Calculated properties

Crystal & Space group & System & Method & Remark & Result & lab value \\
\hline
Sr₂HoMn₃O₇ & Pmmm & - & PBE+U & - & lattice parameter a 3.818 Å; lattice parameter b 4.022 Å; unit-cell edge length c 11.68 Å & - \\
Pb₂ZrSnS₆ & Cm & - & PBEsol & doubtful & reciprocal of the direction-averaged inverse hole effective mass 0.610 m₀ & - \\
C15 HfCo₂ & - & - & PBE & - & lattice parameter a 6.893 Å; mass per unit volume 12.02 g/cm^3; mean distance to the closest neighbouring atom 2.577 Å; minimum first-shell coordination distance d_min of Hf 2.858 Å; longest Hf bond length in the first coordination shell 2.985 Å & a = 6.918 Å (C15 Cu2Mg type) \\
Cd₅S₃Se₂ & I4̄m2 & - & r2SCAN & - & reciprocal of the direction-averaged inverse hole effective mass 0.323 m₀ & - \\
NbMoRh₆ & P6̄m2 & - & PBEsol & - & N(E) within ~0.2 eV of E_F 0.694 states/eV per atom & - \\
WMo₇ & P2/m & +1.6% isotropic strain within the (100) plane & PBE & - & longest Mo bond length in the first coordination shell 2.782 Å; lattice strain perpendicular to the (100) planes -1.413 % & - \\
ScAlN₂ & C2/m & +3% biaxial strain in (001), no Poisson relaxation & PBEsol & - & theoretical E_gap 0.64 eV & - \\
ScInN2 & P4/mmm & +0.75% uniaxial strain along [001] & PBEsol & without LO-TO splitting & ω_max(Γ) 493 cm-1 & - \\
Sc₅In₂N₇ & I4/mmm & under uniaxial strain of -1.5% in the [001] direction & PET-OMat-S (machine-learned potential) & - & strain energy per atom 2.240 meV per atom; uniaxial stress (tension positive) -4.014 GPa & - \\
GeHf₂O₆ & C2 & +2.4% isotropic strain within the (100) plane & HSE06@PBE & - & theoretical minimum direct energy gap 6.071 eV & - \\
NbAlC₂ & P4/mmm & - & PBEsol & - & mass per unit volume 5.749 g/cm^3; mean distance to the closest neighbouring atom 2.179 Å; lattice parameter a 3.081 Å; unit-cell edge length c 4.379 Å; Nb-site bond length averaged over the 6 nearest neighbours 2.182 Å & - \\
PtAgCu2 & R3m & - & r2SCAN & doubtful: it includes the strain energy of another functional's geometry & formation energy -0.01 eV per atom & - \\